With r2SCAN+rVV10, we obtain for β-InSe an In 5s electron count per atom (filled states) of 1.1, a centroid of the occupied In 5s PDOS (E_VBM = 0) of -5.64 eV, an In 5p electron count per atom (filled states) of 1.7, a Se 4p electron count per atom (filled states) of 4.5 and a centroid of the occupied Se 4p PDOS (E_VBM = 0) of -2.80 eV.
Calculations on trigonal La₂YAs₃ (P3̄m1) with r2SCAN+rVV10 yield a La 5d electron count per atom (filled states) of 1.9, a La 4f electron count per atom (filled states) of 0.2, an occupied La 4f band center relative to the Fermi level of -1.27 eV, an Y 4d electron count per atom (filled states) of 1.8, an As 4s electron count per atom (filled states) of 1.5 and an occupied As 4s band center relative to the Fermi level of -9.77 eV.
With DFT-r2SCAN, we obtain for cubic Fr₂SiF₆ (Fm3̄m) a Si 3p electron count per atom (filled states) of 0.6, a centroid of the occupied Si 3p PDOS (E_VBM = 0) of -3.75 eV, a F 2p electron count per atom (filled states) of 5.7 and a centroid of the occupied F 2p PDOS (E_VBM = 0) of -1.58 eV.
Calculations on rhombohedral BaIrCuGa (R3m) with DFT-r2SCAN yield a Ba 5p electron count per atom (filled states) of 6.0, an occupied Ba 5p band center relative to the Fermi level of -13.83 eV, an Ir 5d electron count per atom (filled states) of 8.4, an occupied Ir 5d band center relative to the Fermi level of -2.35 eV, a Cu 3d electron count per atom (filled states) of 9.7 and an occupied Cu 3d band center relative to the Fermi level of -3.15 eV.
Calculations on tetragonal MgPt₄In₃ (I4/mmm) with DFT-r2SCAN yield a Pt 5d electron count per atom (filled states) of 9.2, an occupied Pt 5d band center relative to the Fermi level of -3.52 eV, an In 5s electron count per atom (filled states) of 1.1, an occupied In 5s band center relative to the Fermi level of -7.11 eV, an In 5p electron count per atom (filled states) of 2.3 and an occupied In 5p band center relative to the Fermi level of -4.54 eV.
Calculations on monoclinic Sc₂Cr₄In₃C₃ (C2/c) with DFT-r2SCAN yield a Sc 3d electron count per atom (filled states) of 1.8, an occupied Sc 3d band center relative to the Fermi level of -2.57 eV, a Cr 3d electron count per atom (filled states) of 5.0, an occupied Cr 3d band center relative to the Fermi level of -2.31 eV, an In 5s electron count per atom (filled states) of 1.1 and an occupied In 5s band center relative to the Fermi level of -5.91 eV.
Calculations on orthorhombic Nb₈Ge (Fmmm) with DFT-r2SCAN yield a Nb 4d electron count per atom (filled states) of 4.2, an occupied Nb 4d band center relative to the Fermi level of -1.80 eV, a Ge 4s electron count per atom (filled states) of 1.3, an occupied Ge 4s band center relative to the Fermi level of -9.34 eV, a Ge 4p electron count per atom (filled states) of 2.9 and an occupied Ge 4p band center relative to the Fermi level of -3.50 eV.
Calculations on orthorhombic Zr₃Ru (Immm) with DFT-r2SCAN yield a Zr 4d electron count per atom (filled states) of 3.0, an occupied Zr 4d band center relative to the Fermi level of -1.88 eV, a Ru 4d electron count per atom (filled states) of 7.4 and an occupied Ru 4d band center relative to the Fermi level of -2.61 eV.
Calculations on orthorhombic MnNiRhPt (Pmmm) with DFT-r2SCAN yield a Mn 3d electron count per atom (filled states) of 5.5, an occupied Mn 3d band center relative to the Fermi level of -2.87 eV, a Ni 3d electron count per atom (filled states) of 8.7, an occupied Ni 3d band center relative to the Fermi level of -1.88 eV, a Rh 4d electron count per atom (filled states) of 8.4 and an occupied Rh 4d band center relative to the Fermi level of -2.59 eV.
Calculations on C3H14FGe2InN2O7 (P-1) with r2SCAN+rVV10 yield a C 2p electron count per atom (filled states) of 3.0, a centroid of the occupied C 2p PDOS (E_VBM = 0) of -3.79 eV, an O 2p electron count per atom (filled states) of 5.0, a centroid of the occupied O 2p PDOS (E_VBM = 0) of -2.30 eV, a F 2p electron count per atom (filled states) of 5.6 and a centroid of the occupied F 2p PDOS (E_VBM = 0) of -3.84 eV.
With DFT-r2SCAN, we obtain for tetragonal Pd₇Al₂Sn (I4/mmm) a Sn 5p electron count per atom (filled states) of 2.4 and an occupied Sn 5p band center relative to the Fermi level of -4.14 eV.
With DFT-r2SCAN, we obtain for tetragonal BaAgSn₃ (I4mm) a Sn 5p electron count per atom (filled states) of 2.9 and an occupied Sn 5p band center relative to the Fermi level of -2.89 eV.
Calculations on monoclinic GdInBr₆ (C2) with r2SCAN+rVV10 yield a Gd 5d electron count per atom (filled states) of 1.7, a Gd 4f electron count per atom (filled states) of 7.1, a centroid of the occupied Gd 4f PDOS (E_VBM = 0) of -3.76 eV, an In 5s electron count per atom (filled states) of 0.9, a centroid of the occupied In 5s PDOS (E_VBM = 0) of -5.49 eV and an In 5p electron count per atom (filled states) of 1.5.
Calculations on orthorhombic SrIrZn₂ (Cmcm) with DFT-r2SCAN yield an Ir 5d electron count per atom (filled states) of 8.8, an occupied Ir 5d band center relative to the Fermi level of -2.24 eV, a Zn 3d electron count per atom (filled states) of 10 and an occupied Zn 3d band center relative to the Fermi level of -7.25 eV.
With r2SCAN+rVV10, we obtain for orthorhombic Cd(NH₃)₂B₆O₁₀N₂H₆ (Fdd2) a Cd 4d electron count per atom (filled states) of 10, a centroid of the occupied Cd 4d PDOS (E_VBM = 0) of -6.06 eV, a B 2p electron count per atom (filled states) of 1.1, a centroid of the occupied B 2p PDOS (E_VBM = 0) of -5.35 eV, an O 2p electron count per atom (filled states) of 4.9 and a centroid of the occupied O 2p PDOS (E_VBM = 0) of -3.10 eV.
Calculations on tetragonal MgFeCrO₄ (P4₁22) with r2SCAN+U yield a Fe 3d electron count per atom (filled states) of 5.6, a centroid of the occupied Fe 3d PDOS (E_VBM = 0) of -6.25 eV, a Cr 3d electron count per atom (filled states) of 4.1, a centroid of the occupied Cr 3d PDOS (E_VBM = 0) of -2.24 eV, an O 2p electron count per atom (filled states) of 5.2 and a centroid of the occupied O 2p PDOS (E_VBM = 0) of -3.50 eV.
With r2SCAN+rVV10, we obtain for triclinic Mg₃BiSb (P1̄) a Sb 5p electron count per atom (filled states) of 4.9 and a centroid of the occupied Sb 5p PDOS (E_VBM = 0) of -2.26 eV.
Calculations on monoclinic ordered Y₃PtTe₁.₅Se₀.₅ (C2/m) with r2SCAN+rVV10 yield a Te 5p electron count per atom (filled states) of 4.6, an occupied Te 5p band center relative to the Fermi level of -3.70 eV, a Se 4p electron count per atom (filled states) of 4.7 and an occupied Se 4p band center relative to the Fermi level of -4.51 eV.
With DFT-r2SCAN, we obtain for tetragonal LaAuZn₃ (I4mm) a La 5d electron count per atom (filled states) of 2.5, an occupied La 5d band center relative to the Fermi level of -2.23 eV, a La 4f electron count per atom (filled states) of 0.2, an occupied La 4f band center relative to the Fermi level of -1.58 eV, an Au 5d electron count per atom (filled states) of 9.7 and an occupied Au 5d band center relative to the Fermi level of -4.95 eV.
Calculations on tetragonal La₂ZrPt₃Ge₄ (P4̄m2) with DFT-r2SCAN yield a Pt 5d electron count per atom (filled states) of 8.9, an occupied Pt 5d band center relative to the Fermi level of -3.80 eV, a Ge 4s electron count per atom (filled states) of 1.4, an occupied Ge 4s band center relative to the Fermi level of -8.88 eV, a Ge 4p electron count per atom (filled states) of 2.8 and an occupied Ge 4p band center relative to the Fermi level of -3.24 eV.
Calculations on monoclinic SrZrSiO₅ (C2/c) with DFT-r2SCAN yield a Zr 4d electron count per atom (filled states) of 1.7, a centroid of the occupied Zr 4d PDOS (E_VBM = 0) of -2.81 eV, a Si 3p electron count per atom (filled states) of 0.9, a centroid of the occupied Si 3p PDOS (E_VBM = 0) of -3.76 eV, an O 2p electron count per atom (filled states) of 5.1 and a centroid of the occupied O 2p PDOS (E_VBM = 0) of -1.98 eV.
Calculations on BaCaMg2Sn2 (P-3m1) with DFT-r2SCAN yield a Ba 5p electron count per atom (filled states) of 6.0, an occupied Ba 5p band center relative to the Fermi level of -14.09 eV, a Sn 5s electron count per atom (filled states) of 1.7, an occupied Sn 5s band center relative to the Fermi level of -7.36 eV, a Sn 5p electron count per atom (filled states) of 4.5 and an occupied Sn 5p band center relative to the Fermi level of -1.89 eV.
With r2SCAN+rVV10, we obtain for orthorhombic Sr₂Ac₂S₅ (Cmce) an Ac 6d electron count per atom (filled states) of 1.9, an Ac 5f electron count per atom (filled states) of 0.5, a centroid of the occupied Ac 5f PDOS (E_VBM = 0) of -2.62 eV, a S 3p electron count per atom (filled states) of 4.9 and a centroid of the occupied S 3p PDOS (E_VBM = 0) of -1.55 eV.
Calculations on LuBi2O4I (P4/mmm) with DFT-r2SCAN yield a Lu 5d electron count per atom (filled states) of 1.1, a centroid of the occupied Lu 5d PDOS (E_VBM = 0) of -3.53 eV, a Lu 4f electron count per atom (filled states) of 14, a centroid of the occupied Lu 4f PDOS (E_VBM = 0) of -2.70 eV, a Bi 6s electron count per atom (filled states) of 1.7 and a centroid of the occupied Bi 6s PDOS (E_VBM = 0) of -8.71 eV.